First-principles data

Task: estimate the HSE06 ΔSCF on r²SCAN+rVV10 geometries result for a surface Si atom (bonded to 3 Si, and to O of the adsorbate; 0.3 Å below the adsorbate-free surface's top heavy atom) beside reacted MoOCl4 (split into Cl2MoO (on Si) and 2 × Cl (on Si)) on clean Si(100)-p(2×2) surface with asymmetric dimers (coverage 0.85 per nm²) (remark: its lab check passed, but had no case like this; other products may be lower).
Answer: Si 2p3/2 XPS peak position on a binding-energy scale zeroed at the adsorbate-free surface's vacuum level and calibrated with one measured line 105.53 eV and Si 2p3/2 core-level shift with respect to the substrate line 1.24 eV

Q: What does PBEsol ΔSCF on r²SCAN+rVV10 geometries give for a surface Si atom (bonded to H, 3 Co and 2 Si; level with the adsorbate-free surface's top heavy atom) beside reacted H2 (split into 2 × H (on Co and Si)) on clean CoSi2(111) with the surface stacking sequence Si/Co/Si (coverage 0.91 per nm²) (remark: its lab check passed, but had no case like this; other products may be lower)?
A: The Fermi-referenced Si 2p3/2 XPS binding energy calibrated to a single measured peak is 99.12 eV and the Si 2p3/2 core-level shift with respect to the substrate line is -0.45 eV.

Task: estimate the PBEsol ΔSCF on r²SCAN+rVV10 geometries result for a surface Si atom (bonded to 3 O, and to N of the adsorbate; 1.4 Å below the adsorbate-free surface's top heavy atom) beside reacted Ta(NMe2)5 (split into C8H24N4Ta (on O) and C2H6N (on Si)) on dehydrated a-SiO2 (strained, exposed Si sites, 1.4 free OH nm⁻²) (coverage 0.69 per nm²) (remark: its lab check passed, but had no case like this; one small patch, and a learned potential made the glass; the surface is metastable, as it has a lower form; other products may be lower).
Answer: Si 2p3/2 XPS peak position on a binding-energy scale zeroed at the adsorbate-free surface's vacuum level and calibrated with one measured line 108.07 eV and Si 2p3/2 core-level shift with respect to the substrate line -0.50 eV

Task: estimate the r²SCAN ΔSCF on r²SCAN+rVV10 geometries result for a Si atom (in Cl2HSi; bonded to H and 2 Cl, and to N of the surface) of the adsorbed product of the step N-H* + SiHCl3 → N-SiHCl2* + HCl on β-Si3N4 (0001) facet functionalized with NH2 at 6.0/nm² and NH at 6.0/nm² (coverage 0.67 per nm²) (remark: its lab check passed, but had no case like this; the product may have lower forms).
Answer: Si 2p3/2 XPS peak position on a binding-energy scale zeroed at the adsorbate-free surface's vacuum level and calibrated with one measured line 106.66 eV, Si 2p3/2 core-level shift with respect to the substrate line 1.99 eV, initial-state contribution to the Si 2p3/2 core-level shift relative to the substrate peak 1.60 eV and final-state component of the Si 2p3/2 CLS (referenced to the substrate line) 0.39 eV

Task: estimate the RPBE ΔSCF on r²SCAN+rVV10 geometries result for a Si atom (in SiH3; bonded to 3 H, and to 2 Ni and Si of the surface) of reacted SiH3Cl (split into SiH3 (on Ni and Si) and Cl (on Si)) on bare NiSi(010), in the setting Pnma, whose b is the shortest axis (coverage 0.89 per nm²) (remark: its lab check passed, but had no case like this; the thin slab distorts; the surface is metastable, as it has a lower form; other products may be lower).
Answer: Fermi-referenced Si 2p3/2 XPS binding energy calibrated to a single measured peak 100.12 eV and Si 2p3/2 core-level shift with respect to the substrate line 0.44 eV

Q: What does PBEsol ΔSCF on r²SCAN+rVV10 geometries give for a surface Si atom (bonded to 4 Ti, and to Si of the adsorbate; 0.1 Å above the adsorbate-free surface's top heavy atom) beside reacted SiHMe3 (split into C3H9Si (on Si and Ti) and H (on Si and Ti)) on bare TiSi2 (001) substrate (C54 phase) (coverage 0.64 per nm²) (remark: its lab check passed, but had no case like this; the thin slab distorts; the surface is metastable, as it has a lower form; other products may be lower)?
A: The Fermi-referenced Si 2p3/2 XPS binding energy calibrated to a single measured peak is 99.35 eV and the Si 2p3/2 core-level shift with respect to the substrate line is 0.19 eV.